crystal & symmetry & case & theory & density of states N(E) averaged over approximately E$_{F}$ ± 0.4 eV [states/eV per atom] \\
\hline
La$_{6}$SiP$_{2}$S$_{3}$ & C2/m & neutral Si-on-P antisite defect (Si$_\text{P}$), 36-atom cell & vdW-DF3-opt2 & 0.324 \\
NiAs-type niobium monosulfide & - & Cl incorporated on the S sublattice (Cl$_\text{S}$), 1 in 18 & r2SCAN & 0.614 \\